Computed values

thermal atomic layer deposition of Ru on Ru(10-15) using Ru(EtCp)2 and O3, doses: 10 Pa for 2 s then 100 Pa for 10 s, with 5 s purges
functional: a mean-field microkinetic model on rev-vdW-DF2 (worse than guessing on published processes)
remark: this model missed its lab check; every site acts as a step edge in the model; the precursor already loosens a ligand as it lands; the model has no sink for the precursor's carbon, so any that stays limits growth; saturation is unsure, as dense layers rebuild the surface; no growth of Ru, with solid RuO2 favoured; that may be false, as this functional puts deposition too far uphill
net Ru loading per cycle at T = 100 °C: 0.00 atoms/nm²